Calculated properties

MnZn4S5 (space group P63mc)
functional: SevenNet-0 (machine-learned potential)
GH: 24.78 GPa
Hill-averaged Young's modulus: 65.98 GPa
energy relative to the P3m1 ordering with 20% unlike pairs: -0.767 meV per atom
Poisson's ratio νH in the Hill approximation: 0.331
longitudinal wave speed cL in a polycrystal: 5.057 km/s
polycrystalline shear wave velocity: 2.539 km/s

BaMnZn2 (space group P4/mmm), no spin
functional: WC
remark: doubtful: it includes the strain energy of another functional's geometry
E − EFM (FM-initialized reference): 858.7 meV per Mn atom

InAl3 (space group P-6m2), on the lattice of CdAl3
functional: PBEsol
remark: without LO-TO splitting
highest-frequency Γ mode without LO–TO splitting: 329 cm⁻¹

ordered InSe0.75S0.25 (space group P3m1, #156)
functional: LDA
remark: without LO-TO splitting
highest-frequency Γ mode without LO–TO splitting: 272 cm⁻¹

ordered AlTe0.5Se0.25S0.25 (space group P3m1, #156), (0001) plane strained biaxially by +1.6%
functional: PET-OMat-S+D3(BJ) (machine-learned potential)
strain energy Es: 4.002 meV per atom
average in-plane stress (tensile positive): 1.485 GPa

Ni6MoSi6 (space group P6/mmm), +2.4% biaxial strain in the (0001) plane
functional: PBE
remark: doubtful
DOS within ~0.4 eV of EF: 0.433 states/eV per atom

Co2PtNi2 (space group R-3m), -0.8% biaxial strain in the (0001) plane
functional: PBEsol
remark: doubtful
strain energy Es: 2.653 meV per atom

ordered W0.5Mo0.5S1.25Se0.75, isolated sheet, +3.6% in-plane uniaxial strain perpendicular to the shortest lattice vector, other dimensions fixed
functional: optB88-vdW
computed minimum direct energy gap: 1.458 eV

W3TiS2Se6 (space group Pm)
functional: PBE+D3(BJ)
average distance from the Ti site to its 6 nearest neighbors: 2.505 angstrom

CrAsCl (space group P3m1, #156)
functional: r2SCAN+rVV10
remark: not the ground state
magnetic moment: 1.19 μ_B/atom

K2GeBr6 (space group P21/c, #14)
functional: PBE+D3(BJ)
CBM effective mass: 0.51 m_e

Cu2CoSnSe4 (space group C2, #5), (001) plane strained biaxially by +1%
functional: SevenNet-0 (machine-learned potential)
strain energy Es: 1.060 meV per atom
average in-plane stress (tensile positive): 0.734 GPa